r²SCAN+D3(BJ) predicts that Fr1 Lu1 O2 in P63/mmc has a directionally averaged hole effective mass (harmonic mean) of 0.910 m0. rVV10 predicts that SiGe3S4Se4 in P1 (remark: doubtful) has a directionally averaged hole effective mass (harmonic mean) of 1.102 m0.